crystal  space group  system  theory  remark  result
In2AlAs3  I-4m2  As on Al's site  DD-RSH-CAM  -  transition level above valence band (+2/+1) 0.27 eV; transition level below conduction band (+2/+1) 0.98 eV; transition level above valence band (+1/0) 0.66 eV; transition level below conduction band (+1/0) 0.59 eV
orthorhombic BaTiO3  Amm2  interstitial O  HSE06  further charges may be stable; By its imaginary polar vibration the perfect crystal would distort at 0 K, and these numbers are for the undistorted form  transition level above valence band (+1/0) 0.68 eV; transition level below conduction band (+1/0) 3.23 eV; transition level above valence band (0/-2) 2.83 eV; transition level below conduction band (0/-2) 1.09 eV
rhombohedral ScInSe2  R3m  In-site Pr  HSE06  further charges may be stable; 4f levels left out  transition level above valence band (+2/0) 0.11 eV; transition level below conduction band (+2/0) 0.29 eV
Bi4Cu4S9  Pnma  Cl on S's site, site 4c at 0.03 0.25 0.88  DD-RSH-CAM  further charges may be stable  transition level above valence band (+1/-1) 1.70 eV; transition level below conduction band (+1/-1) 0.03 eV
trigonal SrAs2O6  P-31m  As-site Mo  HSE06  -  transition level above valence band (0/-1) 4.59 eV; transition level below conduction band (0/-1) 1.00 eV
zircon-type YAsO4  I41/amd  Y on As's site  r²SCAN with HSE06 band edges  -  transition level above valence band (+4/+3) 0.09 eV
3R-WS2  R3m  F on S's site, site 3a at 0 0 0.42  HSE06  -  transition level above valence band (+1/0) 0.73 eV; transition level below conduction band (+1/0) 0.88 eV; transition level above valence band (0/-1) 1.31 eV; transition level below conduction band (0/-1) 0.30 eV
monoclinic Cu2CdSnTeSe3  Cm  Sn-site Mn  r²SCAN+rVV10 with HSE06 band edges  further charges may be stable  transition level above valence band (0/-2) 0.49 eV; transition level below conduction band (0/-2) 0.10 eV
pyrite-type PtP2  -  vacant P site  HSE06  -  transition level above valence band (+1/0) 0.48 eV; transition level below conduction band (+1/0) 1.20 eV; transition level above valence band (0/-1) 0.83 eV; transition level below conduction band (0/-1) 0.86 eV; transition level above valence band (-1/-2) 1.06 eV; transition level below conduction band (-1/-2) 0.63 eV
low quartz (SiO2)  -  defect pair of Si-site Al and Si-site Al  r2SCAN  -  transition level above valence band (0/-1) 0.59 eV
tetragonal YSF  -  interstitial S  HSE06  further charges may be stable  transition level above valence band (+4/+2) 0.23 eV; transition level below conduction band (+4/+2) 2.05 eV; transition level above valence band (+2/0) 0.70 eV; transition level below conduction band (+2/0) 1.58 eV
tetragonal BeZnGe2As4  I-42m  vacant As site  HSE06  -  transition level above valence band (+1/0) 0.36 eV; transition level below conduction band (+1/0) 0.10 eV
beta-V2O5  -  O-site S, site 2e at 0.68 0.25 0.0  r²SCAN+rVV10 with HSE06 band edges  -  transition level above valence band (+2/0) 2.26 eV; transition level below conduction band (+2/0) 0.63 eV
hexagonal SrZr6O2F22  P6_3mc  Zr-site Nb, site 6c at 0.17 0.83 0.38  HSE06  The perfect crystal gains by a distortion that a defect or a carrier set off in another calculation, so it is probably unstable at 0 K, and these numbers are for the undistorted form  transition level above valence band (0/-1) 5.81 eV; transition level below conduction band (0/-1) 0.97 eV
NbRuSb half-Heusler  -  Sb-site C  HSE06  -  transition level above valence band (+1/0) 0.31 eV; transition level below conduction band (+1/0) 0.71 eV; transition level above valence band (0/-1) 0.41 eV; transition level below conduction band (0/-1) 0.61 eV
rhombohedral RhGeTe3  R-3  Te-site Br  HSE06  further charges may be stable  transition level above valence band (+1/-1) 0.37 eV; transition level below conduction band (+1/-1) 0.22 eV
cubic BaSnO3  Pm-3m  Ba-site K  DD-RSH-CAM  further charges may be stable  transition level above valence band (+1/0) 1.21 eV; transition level below conduction band (+1/0) 2.49 eV
Hf3Ni4Bi4  I-42m  C on Bi's site, site 4e at 0 0 0.27  HSE06  -  transition level above valence band (+1/0) 0.16 eV; transition level below conduction band (+1/0) 0.40 eV
kesterite-type Cu2MgSnSe4  -  Sn-site Cr  HSE06  -  transition level above valence band (0/-1) 0.51 eV; transition level below conduction band (0/-1) 0.46 eV
rutile SnO2  -  interstitial B  r²SCAN with HSE06 band edges  further charges may be stable  transition level above valence band (+2/+1) 2.74 eV; transition level above valence band (+1/0) 2.81 eV
cubic ordered Ga0.75Al0.25Sb  P-43m  Sb antisite on the Al site  DD-RSH-CAM  -  transition level above valence band (+2/+1) 0.50 eV; transition level below conduction band (+2/+1) 0.60 eV; transition level above valence band (+1/0) 0.79 eV; transition level below conduction band (+1/0) 0.30 eV
trigonal Bi4SiSe7  P-3m1  vacant Se site, site 2d at 1/3 2/3 0.66  DD-RSH-CAM  By its imaginary polar vibration the perfect crystal would distort at 0 K, and these numbers are for the undistorted form  transition level above valence band (+2/0) 0.50 eV; transition level below conduction band (+2/0) 0.17 eV
BaGaSnH  P3m1  interstitial Ga  HSE06  further charges may be stable  transition level above valence band (+3/+1) 0.19 eV; transition level below conduction band (+3/+1) 0.63 eV; transition level above valence band (+1/0) 0.82 eV; transition level below conduction band (+1/0) 0.00 eV
trigonal ordered CdSe0.8S0.2  P3m1  vacant Se site, site 1b at 1/3 2/3 0.82  HSE06  further charges may be stable  transition level above valence band (+2/0) 0.87 eV; transition level below conduction band (+2/0) 0.70 eV